| Crystal | Space group | System | Theory | Result |
|---|---|---|---|---|
| Ta2C | - | film, in (10-10) orientation,, ca. 11 Å thick | rev-vdW-DF2 | density of states within about 0.2 eV of the Fermi level 0.690 states/eV per atom |
| (11-20) rhombohedral Na4TlCl4Br surface | R-3m | 4.1 Å thick | PET-OMAD-S (machine-learned potential) | surface energy 0.2 J/m2 |